First-principles data

Pb3CGe2 (Cm) by PBEsol => density of states within about 0.4 eV of the Fermi level 0.277 states/eV per atom